Computed values

- an O vacancy with added 2 H near the interface of amorphous HfO2 on amorphous InGa3Zn2O8, 0.7 Å into the amorphous InGa3Zn2O8 from interface 1: DFT-r2SCAN (remark: one site in one model; a nearby site is lower; a lower state of another sort isn't counted; a lower structure may be missing; the passivant doesn't stay bonded at the defect; includes a wider rearrangement of the stack; not checked against measurements) Eb (positive = bound) vs. 2 isolated interstitial H atoms 4.9 Å into a-InGa3Zn2O8, EF at the VBM of a-InGa3Zn2O8 -0.86 eV, E_bind (>0 if bound) with respect to 2 separate H_i at 4.9 Å inside a-InGa3Zn2O8, EF at the a-InGa3Zn2O8 mid-gap -0.86 eV, binding energy (positive if bound) relative to 2 separate atoms of interstitial H 4.9 Å into the amorphous InGa3Zn2O8, Fermi level at the CBM of amorphous InGa3Zn2O8 -0.86 eV